Simulation summary

At the rev-vdW-DF2 level, TeS2 [R-3m] (ε_[11-20] = +1.2%, uniaxial) shows an average volume per atom of 25.0 A^3/atom.